Simulation summary

[r2SCAN fit to orders] double perovskite OsYSr₂O₆, transition: Néel: Weiss constant from a fit to ordered spin states = -291 K
[r2SCAN] V₄C₂N (P4₁22): E_f = -0.81 eV per atom
[r2SCAN+rVV10] palladium chloride (PdCl₂) (Cccm): E_f = -0.63 eV per atom [experimental value: PdCl2 (phase not stated): formation enthalpy -45.4 kcal/mol (298 K)]
[r2SCAN] Mn2IrBe3 (P63/mmc): mass density = 8.12 g/cc, cohesive energy of the solid = 4.54 eV per atom, electronic density of states at the Fermi level N(EF) = 0.335 per eV per atom